{"compound": "solid PdCl2", "space_group": "Pnnm", "system": "etch reaction PdCl2(s) + NH3(g) → PdCl2(NH3)(g)", "method": "r2SCAN+rVV10", "overall reaction energy per atom removed [eV]": 1.26}